DFT results

single Mg atom adsorbed on a suspended 2H-WSe₂ monolayer by HSE06 hybrid DFT -> equilibrium charge state at midgap 0.00 e, maximum stable defect charge q_max 1 e, stable charge state, min. 0.00 e
single O atom adsorbed on a suspended 2H-WS₂ monolayer by r2SCAN+rVV10 -> equilibrium charge state at midgap 0.00 e
single Na atom adsorbed on a suspended 2H-MoSe₂ monolayer by HSE06 hybrid DFT -> equilibrium charge state at midgap 1 e, maximum stable defect charge q_max 1 e, stable charge state, min. 0.00 e
O on S's site in free-standing monolayer MoS2 (2H) under 4% biaxial tension by HSE06 hybrid DFT -> equilibrium charge state at midgap 0.00 e, sole stable charge state 0.00 e
antimony on the boron site in freestanding monolayer h-BN by dielectric-dependent range-separated hybrid r2SCAN -> equilibrium charge state at midgap 0.00 e, maximum stable defect charge q_max 0.00 e, stable charge state, min. -1 e
O_Te–V_Te complex with both defects in the same Te plane of free-standing monolayer 2H-MoTe₂ by dielectric-dependent range-separated hybrid r2SCAN (remark: a charge is only barely stable) -> equilibrium charge state at midgap 0.00 e, maximum stable defect charge q_max 1 e, stable charge state, min. -1 e